DFT results

Calculations on Mo4Pt3Cu in Cmm2 with PBEsol yield an elastic Debye temperature of 401.4 K. With PET-OMAD-S (machine-learned potential), we obtain for Rb2LuGaBrCl5 in P1 (remark: doubtful) an elastic Debye temperature of 170.6 K. With PBEsol, we obtain for Mg2GeSiSb4 in I-4 an elastic Debye temperature of 219.9 K. Calculations on NbVSe5 in C2 with PET-OMat-S (machine-learned potential) yield an elastic Debye temperature of 252.6 K. With PBEsol, we obtain for Sc2Se3 in Immm an elastic Debye temperature of 311.1 K. With vdW-DF3-opt2, we obtain for Sr3As2 in P-3m1 an elastic Debye temperature of 207.3 K. Calculations on Mg3HgSe2Te2 in R3m with PBEsol yield an elastic Debye temperature of 181.6 K. With PBEsol, we obtain for Ca4TeSI2 in P2/m an elastic Debye temperature of 242.9 K. Calculations on RuAuZn2 in P4/mmm with HSE06 yield an elastic Debye temperature of 345.3 K. Calculations on CsBeAs in P63/mmc with PET-MAD-S 1.6 (machine-learned potential) yield an elastic Debye temperature of 283.6 K. With r2SCAN, we obtain for RbClF2 in C2/m an elastic Debye temperature of 141.3 K. Calculations on TiIn in P4/mmm with PBEsol yield an elastic Debye temperature of 367.6 K.